Computed values

| formula | space group | system | method | remark | highest optical phonon frequency at Γ [1/cm] |
|---|---|---|---|---|---|
| HCrSe2 | Cmcm | - | PET-OMat-S (machine-learned potential) | without LO-TO splitting | 930 |
| CaNbAsO6 | P312 | - | DFT (PBE) | without LO-TO splitting | 709 |
| InBN$_2$ | Cm | - | PET-OMAD-S (machine-learned potential) | without LO-TO splitting | 1046 |
| ordered Ge$_{0.5}$Si$_{0.5}$O$_2$ | P-42$_1$m | under uniaxial strain of +1.5% in the [001] direction | DFT (PBEsol) | without LO-TO splitting | 869 |